Computed values

formula  system  method  remark  result
BCl2OCH3 + CH3OH → BCl(OCH3)2 + HCl (gas-phase protonolysis)  -  CCSD(T)//ωB97X-D3(BJ)  the same calculation in ωB97M-V missed its lab check on activation energies  activation enthalpy at 298 K (from separated reactants, singlet path) 23.8 kJ/mol
gas-phase protolysis Pt(acac)2 + (CH3)3CNH2 → Pt((CH3)3CNH)(acac) + Hacac  Hacac: acetylacetone (enol), acac: acetylacetonate  r²SCAN-D4//ωB97X-D3(BJ)  the same calculation in ωB97M-V missed its lab check on activation energies; the saddle lies below the separated products  activation enthalpy at 298 K (from separated reactants, singlet path) 74.5 kJ/mol
InH(CH3)2 + H2 → InH2(CH3) + CH4 (gas-phase protonolysis)  -  CCSD(T)//ωB97X-D3(BJ)  the same calculation in ωB97M-V missed its lab check on activation energies; its basis overbinds saddles with such heavy atoms, so the barrier is probably too low  activation enthalpy at 298 K (from separated reactants, singlet path) 143.8 kJ/mol
gas-phase ligand exchange Ru(Me-amd)2(CO)2 + SiH2I2 → Ru(Me-amd)I(CO)2 + SiH2IN(C(CH3)(NCH3))(CH3)  Me-amd: N,N'-dimethylacetamidinate  PW6B95-D3(BJ)//ωB97X-D3(BJ)  not checked against measurements; the saddle lies below the separated products  activation enthalpy at 298 K (from separated reactants, singlet path) -18.8 kJ/mol
bimolecular gas-phase abstraction step O + Al(CH3)2Cl → Al(CH2)(CH3)Cl + OH  -  CCSD(T)//ωB97X-D3(BJ)  the same calculation in ωB97M-V missed its lab check on activation energies; the saddle lies below the separated products  activation enthalpy at 298 K (from separated reactants, triplet path) -96.7 kJ/mol
gas-phase abstraction Ru(PhEt)(chd) + F → Ru(cyclo[C(CHCH3)CHCHCHCHCH])(chd) + HF  PhEt: ethylbenzene, chd: 1,3-cyclohexadiene  r²SCAN-D4//ωB97X-D3(BJ)  the same calculation in ωB97M-V missed its lab check on activation energies  activation enthalpy at 298 K (from separated reactants, doublet path) -201.3 kJ/mol
abstraction reaction B(CH3)3 + OH → B(CH2)(CH3)2 + H2O in the gas phase  -  PBE0-D3(BJ)//ωB97X-D3(BJ)  the same calculation in ωB97M-V missed its lab check on activation energies  activation enthalpy at 298 K (from separated reactants, doublet path) -13.4 kJ/mol
VOCl3 + HCOOH → VO(HCOO)Cl2 + HCl (gas-phase protonolysis)  -  r²SCAN-D4//ωB97X-D3(BJ)  the same calculation in ωB97M-V missed its lab check on activation energies; the saddle lies below the separated products  activation enthalpy at 298 K (from separated reactants, singlet path) 15.8 kJ/mol
Rh(CH2CHCH2)3 + PH3 → Rh(CH2CHCH2)2(PH2) + CH3CHCH2 (gas-phase protonolysis)  -  PW6B95-D3(BJ)//ωB97X-D3(BJ)  the same calculation in ωB97M-V missed its lab check on activation energies  activation enthalpy at 298 K (from separated reactants, singlet path) 37.6 kJ/mol
Sn(CH3)4 + Zn(C2H5)2 → Sn(C2H5)(CH3)3 + Zn(C2H5)(CH3) (gas-phase ligand exchange)  -  PBE0-D3(BJ)//ωB97X-D3(BJ)  not checked against measurements  activation enthalpy at 298 K (from separated reactants, singlet path) 123.7 kJ/mol
Nb(NH2)F4 + NH3 → Nb(NH2)2F3 + HF (gas-phase protonolysis)  -  CCSD(T)//ωB97X-D3(BJ)  the same calculation in ωB97M-V missed its lab check on activation energies; the saddle lies below the separated products; its basis overbinds saddles with such heavy atoms, so the barrier is probably too low  activation enthalpy at 298 K (from separated reactants, singlet path) 50.4 kJ/mol
the gas-phase protolysis WBr5 + CH3OH → W(CH3O)Br4 + HBr  -  PW6B95-D3(BJ)//ωB97X-D3(BJ)  the same calculation in ωB97M-V missed its lab check on activation energies; strong spin-orbit coupling is left out  activation enthalpy at 298 K (from separated reactants, doublet path) -1.2 kJ/mol
gas-phase protolysis WH2Cp2 + CH3C(O)OH → WH(CH3C(O)O)Cp2 + H2  -  PBE0-D3(BJ)//ωB97X-D3(BJ)  the same calculation in ωB97M-V missed its lab check on activation energies  activation enthalpy at 298 K (from separated reactants, singlet path) 159.4 kJ/mol
the gas-phase oxidative addition Rh(Me-amd)(CO)2 + CH3CH2I → Rh(Me-amd)(C2H5)I(CO)2  Me-amd: N,N'-dimethylacetamidinate  r²SCAN-D4//ωB97X-D3(BJ)  the same calculation in ωB97M-V missed its lab check on activation energies; backside and radical paths weren't searched  activation enthalpy at 298 K (from separated reactants, singlet path) 132.6 kJ/mol
the gas-phase protolysis SiClF2CH3 + HF → SiClF3 + CH4  -  CCSD(T)//ωB97X-D3(BJ)  the same calculation in ωB97M-V missed its lab check on activation energies  activation enthalpy at 298 K (from separated reactants, singlet path) 161.3 kJ/mol
the gas-phase insertion SiH2I2 + SiF2 → SiH2ISiF2I  -  ωB97M-V//ωB97X-D3(BJ)  this method missed its lab check on activation energies  activation enthalpy at 298 K (from separated reactants, singlet path) 62.1 kJ/mol
abstraction reaction Ga(C2H5)3 + NH2 → Ga(CH3CH)(C2H5)2 + NH3 in the gas phase  -  ωB97M-V//ωB97X-D3(BJ)  this method missed its lab check on activation energies  activation enthalpy at 298 K (from separated reactants, doublet path) -13.7 kJ/mol
gas-phase reaction MoO2(acac)2 + SiH3NHSiH3 → MoO(N(SiH3)2)(acac)2(OH)  second reactant: a molecular model of an imide bridge; surface modeled: silicon nitride; acac: acetylacetonate  ωB97M-V//ωB97X-D3(BJ)  not checked against measurements; part of the path wasn't followed, so the barrier may be higher  activation enthalpy at 298 K (from separated reactants, singlet path) 121.5 kJ/mol
Ir(EtCp)(CO)2 + NH2 → Ir(cyclo[C(CH2CH2)CHCHCHCH])(CO)2 + NH3 in the gas phase  -  r²SCAN-D4//ωB97X-D3(BJ)  the same calculation in ωB97M-V missed its lab check on activation energies  activation enthalpy at 298 K (from separated reactants, doublet path) 7.5 kJ/mol
Nb(CH3O)Cl4 + CH3OH → Nb(CH3O)2Cl3 + HCl (gas-phase protonolysis)  -  PW6B95-D3(BJ)//ωB97X-D3(BJ)  the same calculation in ωB97M-V missed its lab check on activation energies  activation enthalpy at 298 K (from separated reactants, singlet path) -4.8 kJ/mol
gas-phase abstraction Rh(MeCp)(chd) + F → Rh(cyclo[CH2CHCHCHCHCH])(MeCp) + HF  chd: 1,3-cyclohexadiene  PW6B95-D3(BJ)//ωB97X-D3(BJ)  the same calculation in ωB97M-V missed its lab check on activation energies  activation enthalpy at 298 K (from separated reactants, doublet path) -162.8 kJ/mol
formation of RhH(CH3)Cl3 from RhCl3 and CH4 by gas-phase oxidative addition  -  PBE0-D3(BJ)//ωB97X-D3(BJ)  the same calculation in ωB97M-V missed its lab check on activation energies; a ground state's spin is unsure; a lower saddle may exist  activation enthalpy at 298 K (from separated reactants, triplet path) 87.9 kJ/mol
the gas-phase ligand exchange AlHF2 + SiH4 → AlH2F + SiH3F  -  PW6B95-D3(BJ)//ωB97X-D3(BJ)  not checked against measurements; the saddle lies below the separated products  activation enthalpy at 298 K (from separated reactants, singlet path) 42.8 kJ/mol
MoO2(OH)Cl + H2O → MoO2(OH)2 + HCl (gas-phase protonolysis)  -  CCSD(T)//ωB97X-D3(BJ)  the same calculation in ωB97M-V missed its lab check on activation energies; its basis overbinds saddles with such heavy atoms, so the barrier is probably too low  activation enthalpy at 298 K (from separated reactants, singlet path) 43.5 kJ/mol